Calculations on the (1 0 1) NbPt₃Al₂ surface in No. 123 (d_slab = 13.7 Å) with DFT (PBEsol) yield a vacuum work function of 4.69 eV. With HSE06 hybrid DFT, we obtain for ruthenium-site manganese in RuAgO₄ in No. 15 (1 out of 4) a ΔE_sub of -0.40 eV. Calculations on a neutral vacant bromine site (site 3 of 4) in a sheet of Nb₃Br₈ (periodic cell with 33 atoms) with rev-vdW-DF2 yield a density of states within about 0.4 eV of the Fermi energy of 0.281 states/eV per atom. With r²SCAN+D3(BJ)+SOC, we obtain for silicon-site tin in Hf₃Si₂ in No. 127 (1 out of 12) a density of states within about 0.4 eV of the Fermi energy of 0.622 states/eV per atom.